| formula | system | functional | remark | transition-state Bader charge of the reacting Si atom [e] |
|---|---|---|---|---|
| amorphous SiO$_{2}$ with 4.1 OH/nm² | reaction O-H* + SiH3(nBu) → O-SiH2(nBu)* + H2 (SiH3(nBu) = butylsilane), supercell area of 1.45 nm² | r2SCAN+rVV10 | one patch of a glass that a learned potential made; the slab has a lower form | 2.90 |